Simulation summary

triclinic CsKBi2O5 (space group P1) was studied in HSE (remark: doubtful: it includes the strain energy of another functional's geometry), where its mixing enthalpy with respect to P1 Cs2Bi2O5 and P1 K2Bi2O5 equals 16.38 meV/atom.